Calculated properties

Cr2GeO4F2 (Pnma) was studied in vdW-DF-C09 (remark: not the ground state), where its calculated band gap equals 1.1 eV.
A sheet of GeP (+1% biaxial strain in its plane) was studied in PBEsol, where its ionization potential equals 5.7 eV.
Hf2NbN3 (I4/mmm) (uniaxial strain ∥ [001]: +1.2%) was studied in r2SCAN, where its mean transverse strain equals -0.186 %.
Within PBEsol, CoNiGeSi (Pm) (uniaxial strain ∥ [001]: +1%) is found to have a longest distance from Ge to its first shell of neighbours of 2.625 Å and a mean transverse strain of -0.394 %.